Simulation summary

DFT-HSE06 gives SrMgPt2Al (I-4m2) (using the CaMgPt2Al cell parameters) a calculated bandgap energy of 0.00 eV.
DFT-HSE06 predicts that BaNiZn (P-6m2) has a calculated bandgap energy of 0.00 eV.
BLYP gives Y2AuAg (Amm2) a calculated bandgap energy of 0.00 eV.
DFT-HSE06 gives MgCdSTe (R3m) (+2% biaxial strain parallel to (0001), zero out-of-plane strain) a calculated bandgap energy of 1.62 eV.